- CaNbGe3 (space group P63/mmc): DFT-r2SCAN imaginary part of the interband dielectric function at 3 eV 16, imaginary part of the interband dielectric function at 5 eV 9.0
- orthorhombic RuGe (space group Pnma): DFT-r2SCAN imaginary part of the interband dielectric function at 3 eV 14, imaginary part of the interband dielectric function at 5 eV 12
- CuAu6Al (space group I4/mmm): DFT-r2SCAN imaginary part of the interband dielectric function at 3 eV 8.4, imaginary part of the interband dielectric function at 5 eV 4.7
- orthorhombic PtRuNb (space group Cmcm): DFT-r2SCAN imaginary part of the interband dielectric function at 3 eV 26, imaginary part of the interband dielectric function at 5 eV 11
- Ca3Ni2Ga3 (space group Cmcm): DFT-r2SCAN imaginary part of the interband dielectric function at 3 eV 7.2, imaginary part of the interband dielectric function at 5 eV 3.8
- VNi9In2 (space group P4/mmm): DFT-r2SCAN imaginary part of the interband dielectric function at 0.5 eV 59, imaginary part of the interband dielectric function at 0.75 eV 72, imaginary part of the interband dielectric function at 1 eV 81, imaginary part of the interband dielectric function at 1.25 eV 72, imaginary part of the interband dielectric function at 1.5 eV 48, imaginary part of the interband dielectric function at 2 eV 26
- monoclinic GaZn5Cu (space group C2/c): DFT-r2SCAN imaginary part of the interband dielectric function at 0.5 eV 157, imaginary part of the interband dielectric function at 0.75 eV 72, imaginary part of the interband dielectric function at 1 eV 42, imaginary part of the interband dielectric function at 1.25 eV 38, imaginary part of the interband dielectric function at 1.5 eV 44, imaginary part of the interband dielectric function at 2 eV 36
- monoclinic Ir2Sr3Ge4 (space group C2/m): DFT-r2SCAN imaginary part of the interband dielectric function at 3 eV 9.8, imaginary part of the interband dielectric function at 5 eV 6.7